DFT results

PBEsol on r2SCAN geometries predicts that the point defect Cd_i in Mo2C (Pbcn) (remark: not checked against measurements) has a dissolution energy of Cd, referenced to bulk Cd of 7.56 eV. PBEsol on r2SCAN geometries gives Hf on W's site in W2C (P-31m) (remark: not checked against measurements) a defect formation energy of dissolved Hf, chemical potentials fixed by bulk Hf and bulk W of -1.37 eV. r2SCAN+rVV10 on r2SCAN geometries gives tin interstitial in amorphous Si2N2O (charge +2, Fermi level at mid-gap, mean over cells' lowest sites) (remark: not checked against measurements; a learned potential made the glass; the guest binds to a flaw of the glass in some cells) an E_sol (ref. bulk Sn) of 2.64 eV and a solution energy (atomic Sn reference) of -0.75 eV. RPBE on r2SCAN geometries predicts that the point defect Mn_Ta in Ta4N3 (I4/mmm) (vacancy-ordered rock-salt structure, the lowest of the inequivalent sites) (remark: not checked against measurements) has a defect formation energy of dissolved Mn, chemical potentials fixed by bulk Mn and bulk Ta of 0.92 eV. optB86b-vdW on r2SCAN geometries predicts that Sn on Pt's site in PtAl2 (Fm-3m) (rich limits set by the pure elements or spontaneous vacancies, ignoring other compounds) (remark: not checked against measurements) has a Sn impurity formation energy in the Pt-rich limit, referenced to bulk Sn of 2.76 eV and a Sn impurity formation energy in the Al-rich limit, referenced to bulk Sn of 0.11 eV. PBEsol on r2SCAN geometries predicts that cobalt interstitial in amorphous La2Hf2O7 (charge +1, Fermi level at mid-gap, mean over cells' lowest sites) (remark: not checked against measurements; a learned potential made the glass; the glass settled further in some cells) has an E_sol (ref. bulk Co) of 1.80 eV and a solution energy (atomic Co reference) of -4.02 eV. RPBE on r2SCAN geometries predicts that the point defect In_Al in TiAlN2 (I4_1/amd) (an ordered alloy) (remark: not checked against measurements) has a defect formation energy of dissolved In, chemical potentials fixed by bulk In and bulk Al of 4.57 eV. PBEsol on r2SCAN geometries gives the point defect Sn_Ni in Ni2Al3 (P-3m1) (remark: not checked against measurements) a defect formation energy of dissolved Sn, chemical potentials fixed by bulk Sn and bulk Ni of 3.02 eV. PBE0-D3(BJ) on r2SCAN+rVV10 geometries gives one N2 molecule in Ga2O3 glass (at one cell's lowest site, centred 2.56 Å from the nearest atom of the undisturbed glass, closest contact N to O 2.57 Å) (remark: not checked against measurements; a learned potential made the glass) a ΔE_sol (free gas → dissolved state, negative if exothermic) of 0.25 eV. optB86b-vdW on r2SCAN geometries gives the point defect Na_Zr in ZrB2 (P6/mmm) (remark: not checked against measurements; may not be converged with the cell's size) a defect formation energy of dissolved Na, chemical potentials fixed by bulk Na and bulk Zr of 4.29 eV. r2SCAN+rVV10 on r2SCAN geometries predicts that an interstitial Ag solute atom in hydrogenated amorphous silicon carbonitride SiCN:H (21% H) (charge +1, Fermi level at mid-gap, mean over cells' lowest sites) (remark: not checked against measurements; the glass is a bond-switching model; the guest binds to a flaw of the glass in some cells; the glass settled further in some cells) has an E_sol (ref. bulk Ag) of 1.54 eV and a solution energy (atomic Ag reference) of -1.63 eV. PBEsol on r2SCAN geometries predicts that the point defect Os_i in Ta2N (P-31m) (remark: not checked against measurements) has a dissolution energy of Os, referenced to bulk Os of 6.41 eV. DD-PBE0 on r2SCAN geometries predicts that nickel interstitial in amorphous GeS2 (charge +2, Fermi level at mid-gap, mean over cells' lowest sites) (remark: not checked against measurements; a learned potential made the glass; the guest binds to a flaw of the glass in some cells) has a solution energy (atomic Ni reference) of -2.39 eV. r2SCAN on r2SCAN+rVV10 geometries predicts that one H2O molecule in amorphous La2Si2O7 (at one cell's lowest site, centred 1.25 Å from the nearest atom of the undisturbed glass, closest contact H to O 1.49 Å) (remark: not checked against measurements; a learned potential made the glass; bonds of the glass change; for the intact gas, which may also react with the glass; counted from a lower form of the glass) has a ΔE_sol (free gas → dissolved state, negative if exothermic) of -1.26 eV. r2SCAN gives cobalt interstitial in amorphous ZrSiO4 (charge 0, mean over cells' lowest sites) (remark: not checked against measurements; a learned potential made the glass; charge or spin leaves the guest in some cells) an E_sol (ref. bulk Co) of 2.04 eV and a solution energy (atomic Co reference) of -2.59 eV. PBEsol on r2SCAN geometries predicts that an extra Co atom in amorphous MgAl2O4 (charge -1, Fermi level at mid-gap, mean over cells' lowest sites) (remark: not checked against measurements; a learned potential made the glass) has an E_sol (ref. bulk Co) of 4.90 eV and a solution energy (atomic Co reference) of -0.92 eV. PBEsol on rescaled r2SCAN geometries predicts that F trapped at a vacancy of C in Ta2AlC (P63/mmc) (F next to 3 Ta and 3 Al, including the vacancy's formation, F taken from HF with release of H2, removed C referred to the pure element) (remark: not checked against measurements; a site further from the vacancy may bind it more) has an energy of solution ΔE_sol (ZPE not included) of 3.68 eV and a ZPE-corrected solution energy (ZPE from r2SCAN) of 3.64 eV. RPBE on r2SCAN geometries gives Ag on Al's site in Ti2AlN (P63/mmc) (remark: not checked against measurements) a defect formation energy of dissolved Ag, chemical potentials fixed by bulk Ag and bulk Al of 1.06 eV. rev-vdW-DF2 on r2SCAN+rVV10 geometries gives one He atom in LaAlO3 glass (at one cell's lowest site, centred 2.56 Å from the nearest atom of the undisturbed glass, closest contacts He to O 2.62 Å and He to O 2.62 Å) (remark: not checked against measurements; a learned potential made the glass) a ΔE_sol (free gas → dissolved state, negative if exothermic) of 0.22 eV. r2SCAN gives palladium interstitial in amorphous Ta40W35Si25 (relaxed from the largest voids, mean over sites) (remark: not checked against measurements; a learned potential made the glass; the glass settled further at some sites) an E_sol (ref. bulk Pd) of 0.17 eV. r2SCAN+rVV10 gives one CO2 molecule in GeS2 glass (at one cell's lowest site, centred 3.4 Å from the nearest atom of the undisturbed glass, closest contact O to S 3.19 Å) (remark: not checked against measurements; a learned potential made the glass) a ΔE_sol (free gas → dissolved state, negative if exothermic) of -0.40 eV and a zero-point vibrational energy (ZPVE) correction to the solution energy of 0.01 eV. PBEsol on r2SCAN geometries predicts that the point defect Ru_N in Ta4N5 (I4/m) (the lowest of the inequivalent sites) (remark: not checked against measurements) has an E_sol(Ru) vs. bulk Ru and N2 of 4.25 eV. r2SCAN predicts that an interstitial Ti atom in organosilicate glass (SiCOH) with 25% CH2 bridges (charge +1, Fermi level at mid-gap, mean over cells' lowest sites) (remark: not checked against measurements; the glass is a bond-switching model) has an E_sol (ref. bulk Ti) of 1.53 eV and a solution energy (atomic Ti reference) of -3.11 eV. r2SCAN+rVV10 on r2SCAN geometries predicts that nickel interstitial in amorphous MgAl2O4 (charge +3, Fermi level at mid-gap, mean over cells' lowest sites) (remark: not checked against measurements; a learned potential made the glass; charge or spin leaves the guest in some cells) has an E_sol (ref. bulk Ni) of 4.48 eV and a solution energy (atomic Ni reference) of -0.37 eV. optB86b-vdW on r2SCAN geometries predicts that the point defect Ca_Si in WSi2 (I4/mmm) (rich limits set by the pure elements or spontaneous vacancies, ignoring other compounds) (remark: not checked against measurements; may not be converged with the cell's size) has a Ca impurity formation energy in the W-rich limit, referenced to bulk Ca of 2.87 eV and a Ca impurity formation energy in the Si-rich limit, referenced to bulk Ca of 3.33 eV. PBEsol on r2SCAN geometries predicts that titanium interstitial in amorphous Al3O3N (charge +4, Fermi level at mid-gap, mean over cells' lowest sites) (remark: not checked against measurements; a learned potential made the glass) has an E_sol (ref. bulk Ti) of -0.23 eV and a solution energy (atomic Ti reference) of -6.06 eV. RPBE on r2SCAN geometries gives the point defect Sn_i in TaB2 (P6/mmm) (remark: not checked against measurements; it pushes an atom of B off its site) a dissolution energy of Sn, referenced to bulk Sn of 12.96 eV. RPBE predicts that interstitial He in Co (Fm-3m) (ferromagnetic, most stable site, He next to 4 Co, He taken from He gas) (remark: not checked against measurements) has an energy of solution ΔE_sol (ZPE not included) of 4.57 eV and a heat of solution with zero-point correction of 4.65 eV. r2SCAN+rVV10 on r2SCAN geometries predicts that one excess Mn atom in methyl-terminated silicate glass (SiCOH) having 2 methyl groups per 3 Si atoms (charge +1, Fermi level at mid-gap, mean over cells' lowest sites) (remark: not checked against measurements; the glass is a bond-switching model) has an E_sol (ref. bulk Mn) of 2.15 eV and a solution energy (atomic Mn reference) of -1.31 eV. rev-vdW-DF2 on r2SCAN+rVV10 geometries predicts that one H2 molecule in silicon-rich amorphous SiN:H network in which H makes up 13% of the atoms (Si52N56H16 cell) (at one cell's lowest site, centred 2.18 Å from the nearest atom of the undisturbed glass, closest contact H to H 2.05 Å) (remark: not checked against measurements; the glass is a bond-switching model) has a ΔE_sol (free gas → dissolved state, negative if exothermic) of -0.09 eV. optB86b-vdW on r2SCAN geometries gives the point defect W_Mo in Mo3Al (Pm-3n) (rich limits set by the pure elements or spontaneous vacancies, ignoring other compounds) (remark: not checked against measurements) a W impurity formation energy in the Mo-rich limit, referenced to bulk W of 0.22 eV and a W impurity formation energy in the Al-rich limit, referenced to bulk W of -0.09 eV. PBEsol on r2SCAN geometries predicts that the point defect Sb_Ti in Ti2CN (I4_1/amd) (an ordered alloy) (remark: not checked against measurements) has a defect formation energy of dissolved Sb, chemical potentials fixed by bulk Sb and bulk Ti of 7.31 eV.